Task: estimate the r2SCAN+D3(BJ) result for a 2D sheet of CdI2-type MgI$_2$ (1 layer).
Answer: computed smallest valence-to-conduction band gap at the same k-point 4.731 eV

Q: What does PBE give for Sn$_2$Si$_3$C$_2$Ge$_3$ (P1)?
A: The electronic density of states near the Fermi level (within about 0.4 eV) is 0.127 states/eV per atom.

Task: estimate the LDA (VWN) result for a neutral Al-on-Ru antisite in RuNiAl2 (Fm-3m) (32-atom cell).
Answer: electronic density of states near the Fermi level (within about 0.4 eV) 0.406 states/eV per atom

Task: estimate the rev-vdW-DF2 result for a 2D sheet of SnCuO$_2$ (P4mm) (1 layer) (remark: doubtful).
Answer: electronic density of states near the Fermi level (within about 0.2 eV) 0.251 states/eV per atom

Task: estimate the r2SCAN result for Ge$_3$SiO$_8$ (C2).
Answer: lattice parameter a 7.046 angstrom, lattice constant b 7.040 angstrom, c-axis length 7.024 angstrom, mass density 3.564 g/cm3, average nearest-neighbor distance ⟨d$_{NN}$⟩ 1.694 angstrom and ∠(a, c) of the conventional cell 90.01 deg

Task: estimate the r2SCAN result for Ti$_2$Mg$_4$SiGeO$_{12}$ (R3).
Answer: conduction-band effective mass 1.71 mₑ

Task: estimate the HSE06 result for Al$_5$GaAs$_6$ (P3m1).
Answer: computed widest DOS gap near the Fermi level E$_F$ 2.038 eV and computed electronic gap between occupied and empty levels 2.038 eV

Task: estimate the PBEsol result for AlGaPSb (R3m).
Answer: lattice parameter a 4.099 angstrom and c-axis length 20.19 angstrom

Task: estimate the PBEsol result for the (111) surface of L12 MnNi3 (Pm-3m) (6.1 Å film).
Answer: average nearest-neighbor distance ⟨d$_{NN}$⟩ 2.455 angstrom, distance between the top and bottom atomic planes of the slab 4.138 angstrom and closest atom–atom distance 2.449 angstrom

Task: estimate the PBE result for a Sn$_{\mathrm{In}}^{×}$ center in SnInPd (P3m1) (27-atom cell).
Answer: average outward relaxation of the first-neighbor shell around the defect -0.016 angstrom and max. displacement of host atoms 0.067 angstrom

Q: What does PBEsol give for a (10-10)-oriented surface of wurtzite SiC (13.4 Å film, hydrogen-capped)?
A: The IP is 4.90 eV.

Q: What does PBEsol give for a sheet of HfPt3S3Te2Se3?
A: The ΔE$_{mix}$ vs. isostructural 2D HfPt$_3$S$_3$Se$_5$ and 2D HfPt$_3$S$_3$Te$_5$ is 5.494 meV atom⁻¹.

Task: estimate the PBE result for ferroelectric NbLiO$_3$.
Answer: elastic stiffness c44 46.79 GPa, VRH Poisson's ratio 0.272, aggregate compressional wave velocity V$_P$ 6.291 km/s, polycrystalline transverse sound velocity 3.522 km/s and Θ$_D$ (elastic) 526.8 K
Experimentally, it has a C44 of 60 GPa (single crystal, constant field), a Poisson's ratio of 0.25, a longitudinal speed of sound of 6570 m/s, or 6.57 km/s, a transverse speed of sound of 3.57 km/s and a Debye temperature of 503 K.

Q: What does PBE give for a (110)-oriented surface of chalcopyrite InCuS$_2$ (I-42d) (5.9 Å film)?
A: The computed smallest valence-to-conduction band gap at the same k-point is 0.925 eV.
Experimentally, bulk InCuS2 (chalcopyrite, I-42d) has a band gap of 1.5 eV (298 K).

Task: estimate the LDA result for Cd substituting for Ga in YSc2Ga2N5 (R-3m) (1 in 6) (remark: doubtful: it includes the strain energy of another functional's geometry).
Answer: substitution energy E$_{sub}$ 2.49 eV

Q: What does LDA give for a (100)-oriented surface of Ni$_2$BaP$_2$ (I4/mmm) (7.9 Å film)?
A: The vacuum work function is 4.03 eV.

Task: estimate the PBE0@PBE result for AlCl3 (C2/m).
Answer: computed smallest valence-to-conduction band gap at the same k-point 7.485 eV

Q: What does PBE give for an O$_{\mathrm{N}}$ center (next to 3 Hf and 3 Zr) in TiZrHfN$_3$ (P3m1) (1 in 12)?
A: The substitution energy E$_{sub}$ is -1.24 eV.

Q: What does PBEsol give for the (010) surface of Pb3Cd2Se5 (C2/m) (9.0 Å film)?
A: The IP is 4.63 eV.

Task: estimate the LDA result for a (100)-oriented surface of Te$_8$Se (C2) (3.7 Å film).
Answer: electron affinity (EA) 4.18 eV

Task: estimate the r2SCAN+D3(BJ) result for Hg$_2$SeS (P-4m2).
Answer: ΔH$_{mix}$ relative to HgSe (F-43m) and HgS (F-43m) 4.691 meV atom⁻¹

Q: What does r2SCAN+rVV10 give for Hf2MoWO10 (Cm)?
A: The direction-averaged hole mass m$_h$ (harmonic mean) is 1.944 mₑ.

Task: estimate the r2SCAN result for CoAu3Cu2Sn6 (P-3m1).
Answer: computed electronic band gap 0.00 eV

Task: estimate the AM05 result for a Ba$_{\mathrm{K}}$ center in KRbCl$_2$ (P4/mmm) (1 in 8).
Answer: substitution energy E$_{sub}$ 1.08 eV

Q: What does LDA give for L12 Ni3Fe (Pm-3m)?
A: The magnetization M is 1.17 μB per atom.
In experiments on it, the saturation moment per atom is 1.2 μB (Cu3Au type, 0 K, ordered state).

Q: What does LDA give for Y$_2$C$_2$IBr (Cm) (remark: doubtful: it includes the strain energy of another functional's geometry)?
A: The formation enthalpy is -1.19 eV/atom.

Q: What does PBE give for a (001)-oriented surface of TaAlO$_4$ (C2/m) (12.4 Å film)?
A: The electron affinity (EA) is 3.01 eV.

Task: estimate the PBE result for a V$_{\mathrm{Hf}}^{×}$ center in a sheet of HfSe$_2$ (under +1% of biaxial strain in its plane, 36-atom cell) (remark: doubtful: the moment doesn't fit the electron count, so bands are partly filled on this k-mesh).
Answer: total spin moment m$_s$ of the cell 1.5 μ_B and largest atomic spin magnetic moment 0.229 μ_B

Q: What does PBEsol give for the (10-10) surface of hexagonal NiSe (P63/mmc) (9.5 Å film)?
A: The vacuum work function is 5.06 eV.

Q: What does PBEsol give for a (11-20)-oriented surface of CdMgSTe (P3m1) (8.6 Å film)?
A: The electron affinity (EA) is 3.96 eV.

Q: What does PBEsol+U give for TiSiCO$_6$ (P2) (remark: doubtful)?
A: The conduction-band effective mass is 2.63 mₑ.

Q: What does WC give for a (110) film of MgTaN2 (about 9 Å thick ({100} on the underlying cubic axes), with Cd for the outermost Mg)?
A: The vacuum work function is 2.79 eV.